Compound; Symmetry; System; Method; Result
LuTlSe2; R-3m; at a temperature of 300 K; r2SCAN+rVV10; "lattice thermal conductivity (a) 1.7 W/(m K); lattice thermal conductivity (b) 1.7 W/(m K); lattice thermal conductivity (c) 1.3 W/(m K)"
Y2CaO4; Cmcm; at a temperature of 300 K; DFT (r2SCAN); "lattice thermal conductivity (a) 7.0 W/(m K); lattice thermal conductivity (b) 4.8 W/(m K); lattice thermal conductivity (c) 4.1 W/(m K)"
barium magnesium tantalum oxide; P-3m1; at a temperature of 600 K; DFT (r2SCAN); "lattice thermal conductivity 3.2 W/(m K); isotopically pure lattice thermal conductivity 3.2 W/(m K); lattice thermal conductivity in 100 nm grains 2.7 W/(m K); lattice thermal diffusivity 1.1 mm²/s; isochoric heat capacity 2.84 MJ/(m³ K); heat capacity weighted anharmonic linewidth percent of frequency 3.8"
Ba2MgP2; Cmc21; at 600 K; r2SCAN+rVV10; "lattice thermal conductivity 1.4 W/(m K); isotopically pure lattice thermal conductivity 1.4 W/(m K); lattice thermal conductivity in 100 nm grains 1.1 W/(m K); lattice thermal diffusivity 1.0 mm²/s; isochoric heat capacity 1.35 MJ/(m³ K); heat capacity weighted anharmonic linewidth percent of frequency 3.9"